Calculated properties

LiNiO2 in P-4m2, tetragonal by PET-OMat-S (machine-learned potential) => lowest q = 0 optical phonon frequency ν_opt (minus sign if imaginary) -70.27 cm^-1
HfTi in Pm-3m by PW91 (remark: doubtful: it includes the strain energy of another functional's geometry) => enthalpy of formation 0.15 eV/atom
C4SiSn3 in P-43m, cubic by hybrid DFT (HSE06) => calculated minimum vertical band gap 2.424 eV
SnSiO4 in F-43m by DFT-PBEsol (remark: without LO-TO splitting) => maximum zone-center phonon frequency (no LO-TO splitting) 1080 cm^-1
C2CoFeLu2 in Pmmm, orthorhombic by DFT-PBEsol => calculated band gap E_g 0.00 eV
BN4ScY2 in Pmm2, orthorhombic by PET-OMat-S (machine-learned potential) (remark: without LO-TO splitting) => maximum zone-center phonon frequency (no LO-TO splitting) 991 cm^-1
HfO9Sr3Zr2 in P4/mmm, tetragonal, +1% uniaxial strain along [001] by PET-OMat-S (machine-learned potential) => V/N 14.5 Å³/atom
SSb4Se5, atomically thin sheet, -0.8% uniaxial strain in its plane, at right angles to a shortest lattice vector by PBE0@PBE => ionization energy 6.37 eV
HfN8Si5 in Pm, monoclinic by SevenNet-l3i5 (machine-learned potential) => enthalpy of formation -1.09 eV/atom
NiPt in R-3m, rhombohedral by MEAM (force field) => V/N 13.2 Å³/atom
CdS2Zn in R3m, rhombohedral by DFT-PBEsol (remark: without LO-TO splitting) => maximum zone-center phonon frequency (no LO-TO splitting) 324 cm^-1
PbSe5Zn4 in Imm2, orthorhombic by HSE06@PBE => calculated minimum vertical band gap 2.020 eV